Q: What does r2SCAN give for a (2 1 1)-oriented surface of K2Tl2Al3Si3O12Cl (P23) (remark: perhaps lowered by a distortion)?
A: The surface energy is 0.95 J/m2.

Task: estimate the r2SCAN, of the electrons alone, at long wavelengths result for LaYGa2O6 (R3).
Answer: birefringence 0.062 and refractive index 2.100

Task: estimate the r2SCAN result for RaPbO3 (I4/mcm).
Answer: volume 16.4 Å³/atom

Task: estimate the HSE06 result for Li2Si2O5 (Imm2).
Answer: calculated band gap 6.42 eV